Calculated properties

Mn2BeS2Se [P3m1] | PBE (remark: not the ground state) | volumetric mass density: 3.555 g/cm³ | mean nearest-neighbour distance: 2.289 Å | cell length a: 3.798 Å | unit-cell edge length c: 9.795 Å | mean bond length between the Mn site and its 4 nearest neighbours: 2.451 Å
Sr2IrVO6 [I4/m], +2% biaxial strain in the (110) plane | r2SCAN | unit-cell edge length c: 8.007 Å | volumetric mass density: 7.061 g/cm³ | mean nearest-neighbour distance: 2.048 Å | shortest Ir nearest-neighbour distance: 2.006 Å | maximum first-shell bond length around iridium: 2.062 Å | out-of-plane strain ε⊥ for the (110) orientation: -1.565 %
Cu2SrO2 [I4_1/amd], -1% (110) biaxial strain | rigid-ion Morse (force field) (remark: doubtful: it relaxed to a cell whose proportions differ from the given one's by over 8%) | average volume per atom: 13.6 Å³ per atom
Ni3VN [Pm-3m] | PBE (remark: doubtful) | DOS within ~0.2 eV of EF: 1.106 states/eV per atom | electron spin polarization in an energy window around EF: 16.66 %
ScTlTe2 [P4/mmm] | PBE | calculated electronic band gap: 0.00 eV
VTiNb2O8 [Cmm2] | HSEsol | net spin moment: 0.25 μB per atom
CaCu5-type Cu5Sr, +4.5% (0001) biaxial strain | PBE | DOS within ~0.2 eV of EF: 0.414 states/eV per atom | E_strained − E_unstrained: 21.16 meV/atom | average in-plane stress (σxx + σyy)/2 (tensile > 0): 4.469 GPa
Sb2Te3, sheet, -2% biaxial strain in its plane | PBE+D4 | E_strained − E_unstrained: 6.590 meV/atom | mean in-plane stress (σxx + σyy)/2 (negative in compression): -1.736 N/m
AuSn [P6_3/mmc] | r²SCAN+SOC | DOS at EF: 0.389 states/eV per atom
ordered W0.5Mo0.5S2 [P-6m2], +1% (0001) biaxial strain | PBE+D3(BJ) | out-of-plane strain ε⊥ for the (0001) orientation: -0.348 %
Ba2LaSbO6 [R-3], +2% biaxial strain in the (0001) plane, other dimensions held | r2SCAN (remark: doubtful) | hole conductivity effective mass (directional harmonic mean): 5.249 m₀
Hf2CaBaO6 [P4/mmm] | PBE | effective mass of electrons: 0.49 m₀
Hg2Mg2STe3 [Pmm2] | r2SCAN | effective mass of electrons: 0.11 m₀
Pt2NCl [P-4m2] | PET-OMat-S (machine-learned potential) | bulk elastic modulus: 121 GPa
Cu3TeS3Cl [R3m], +3% (0001) biaxial strain | PBEsol (remark: doubtful) | static relative permittivity: 14.4
ordered Sn0.25Si0.75 [Fmm2], +1.5% (010) biaxial strain | PBE | lowest optical-branch frequency at the BZ center (negative for an imaginary mode): 97.41 cm^-1